- Al₂GaN₃ in No. 156: MACE-MPA-0 (machine-learned potential) volume 11.0 Å³ per atom